DFT results

ZnCdSe$_2$ (zinc cadmium selenide) [No. 156], (0001) plane strained biaxially by +3.6%, remaining dimensions unchanged by r²SCAN → hole mass (harmonic mean over directions) 0.279 m_e
InGaN$_2$ (indium gallium nitride) [No. 8], uniaxial [010] strain of -0.5% by GLLB-SC → hole mass (harmonic mean over directions) 0.313 m_e
In$_4$GaP$_5$ (indium gallium phosphide) [No. 8], (010) plane strained biaxially by +3%, remaining dimensions unchanged by LDA (remark: doubtful: the gap is so narrow that the bands may be inverted) → hole mass (harmonic mean over directions) 0.068 m_e
Ge$_2$Bi$_2$Se$_5$ [No. 8] by GLLB-SC → hole mass (harmonic mean over directions) 0.484 m_e
Ce2SnO6 [P-3m1] by optB88-vdW → hole mass (harmonic mean over directions) 2.163 m_e
Al$_3$B$_4$N$_7$ [No. 8], at 2 GPa by GLLB-SC → hole mass (harmonic mean over directions) 1.529 m_e
Ta3NbO10 [Pm] by PBE → hole mass (harmonic mean over directions) 2.142 m_e
K$_4$SnS$_4$ (potassium tin sulfide) [No. 215], (001)-plane biaxial strain: -0.75% by RPBE (remark: doubtful) → hole mass (harmonic mean over directions) 5.996 m_e
GeSi15 [Amm2], +1.5% biaxial strain in the (010) plane by PBEsol → hole mass (harmonic mean over directions) 0.211 m_e, energy relative to the unstrained cell 5.744 meV/atom, mean in-plane stress, positive in tension 2.974 GPa
Zn$_2$Sn$_2$P$_3$As [No. 5], (010) plane strained biaxially by +2%, remaining dimensions unchanged by GLLB-SC → hole mass (harmonic mean over directions) 0.156 m_e
InAlO3 [Cm], -0.75% uniaxial strain along [001] by PW91 (remark: doubtful) → hole mass (harmonic mean over directions) 3.182 m_e
ZB InP by RPBE → hole mass (harmonic mean over directions) 0.125 m_e; vs expt.: hole mass 0.64 m_e (density-of-states)
LiCuH$_2$ (lithium copper hydride) [No. 122] by LDA (remark: doubtful) → hole mass (harmonic mean over directions) 0.815 m_e
Cs$_2$SnPbCl$_3$Br$_3$ [No. 6] by PBE+D3(BJ) → hole mass (harmonic mean over directions) 0.183 m_e
YLaAl$_2$O$_6$ (yttrium lanthanum aluminum oxide) [No. 146] by r²SCAN → hole mass (harmonic mean over directions) 1.948 m_e
Li2PbTiO4 [I-4m2] by LDA+U → hole mass (harmonic mean over directions) 0.666 m_e
ScB$_6$N$_7$ [No. 42] by LDA → hole mass (harmonic mean over directions) 1.043 m_e
Mg$_2$HfZrO$_6$ (magnesium hafnium zirconium oxide) [No. 123] by PBE (remark: doubtful) → hole mass (harmonic mean over directions) 1.606 m_e
Na$_4$Br$_3$Cl [No. 221], at 2 GPa by PBEsol → hole mass (harmonic mean over directions) 0.936 m_e
SnGe$_3$O$_8$ [No. 3], uniaxial [001] strain of +1% by PBEsol (remark: doubtful) → hole mass (harmonic mean over directions) 2.039 m_e
Sn2HfS6 [P-3m1], -2% biaxial strain in the (0001) plane by GLLB-SC → hole mass (harmonic mean over directions) 0.440 m_e
SrBi$_2$Ta$_2$O$_9$ (strontium bismuth tantalum oxide) [No. 139], (001)-plane biaxial strain: -1% by r²SCAN → hole mass (harmonic mean over directions) 1.665 m_e, energy relative to the unstrained cell 3.228 meV/atom, mean in-plane stress, positive in tension -3.682 GPa
alpha-quartz SiO2 [P3121], -1.5% biaxial strain in the (0001) plane, other dimensions held by PBE (remark: doubtful) → hole mass (harmonic mean over directions) 3.393 m_e
NbS2Cl2, sheet, on the lattice of NbS2Br2 by PBEsol → hole mass (harmonic mean over directions) 7.084 m_e